Tl3Cr2HfS6 (C2/m) was studied in r2SCAN, where its saturation magnetisation μ_0M_s equals 0.28 T and its spin polarization at EF equals 11 %.
Li2Pb3PaS6 (No. 12) was studied in r2SCAN, where its saturation magnetisation μ_0M_s equals 0.040 T.
Sr2F5 (No. 72) was studied in r2SCAN, where its saturation magnetisation μ_0M_s equals 0.12 T and its spin polarization at EF equals -100 %.
SrNiOsO6 (No. 149) was studied in r2SCAN+U, where its saturation magnetisation μ_0M_s equals 0.19 T.
Rb3UNp2S6 (C2/m) was studied in r2SCAN+rVV10, where its saturation magnetisation μ_0M_s equals 0.37 T.
Fr4NpF10 (No. 87) was studied in r2SCAN+U, where its saturation magnetisation μ_0M_s equals 0.031 T.
Within r2SCAN, FeCoPd2 (No. 123) is found to have a saturation magnetisation μ_0M_s of 1.29 T and a spin polarization at EF of -42 %.
Within r2SCAN, MnPd3Cu2 (No. 164) is found to have a saturation magnetisation μ_0M_s of 0.67 T and a spin polarization at EF of -26 %.
Within r2SCAN+rVV10, Na2CePaTe4 (P2/m) is found to have a saturation magnetisation μ_0M_s of 0.13 T and a spin polarization at EF of 97 %.
AgMg2SnSe4 (No. 121) was studied in r2SCAN+rVV10, where its saturation magnetisation μ_0M_s equals 0.041 T and its spin polarization at EF equals 14 %.
SrPuN2 (R-3m) was studied in r2SCAN, where its saturation magnetisation μ_0M_s equals 0.71 T.
Within r2SCAN, Yb2Ni7 (No. 166) is found to have a saturation magnetisation μ_0M_s of 0.31 T and a spin polarization at EF of -76 %.
TiNbVAl (F-43m) was studied in r2SCAN, where its saturation magnetisation μ_0M_s equals 0.18 T and its spin polarization at EF equals -99 %.
Within r2SCAN, WFePd14 (No. 123) is found to have a saturation magnetisation μ_0M_s of 0.22 T and a spin polarization at EF of -17 %.
Within r2SCAN, Ta4Cr3Fe (No. 47) is found to have a saturation magnetisation μ_0M_s of 0.15 T and a spin polarization at EF of -58 %.
Within r2SCAN+U, MgV3O4F4 (No. 6) is found to have a saturation magnetisation μ_0M_s of 0.42 T.
Within r2SCAN, Co2Pd2Pt5 (No. 2) is found to have a saturation magnetisation μ_0M_s of 0.61 T and a spin polarization at EF of -48 %.
Within r2SCAN, Ni6SnTeSe (No. 107) is found to have a saturation magnetisation μ_0M_s of 0.024 T and a spin polarization at EF of 19 %.
Within r2SCAN, RbV5S8 (No. 8) is found to have a saturation magnetisation μ_0M_s of 0.090 T.
La6NiAu2 (No. 14) was studied in r2SCAN, where its saturation magnetisation μ_0M_s equals 0.013 T and its spin polarization at EF equals 3 %.
Within r2SCAN+rVV10, Yb2GeSe4 (No. 11) is found to have a saturation magnetisation μ_0M_s of 0.004 T and a spin polarization at EF of -33 %.
LaYIn3 (No. 63) was studied in r2SCAN, where its saturation magnetisation μ_0M_s equals 0.033 T and its spin polarization at EF equals 20 %.
CaCuF4 (No. 30) was studied in r2SCAN+U, where its saturation magnetisation μ_0M_s equals 0.16 T.
Within r2SCAN, Zr2CuZn3 (No. 25) is found to have a saturation magnetisation μ_0M_s of 0.040 T and a spin polarization at EF of 5 %.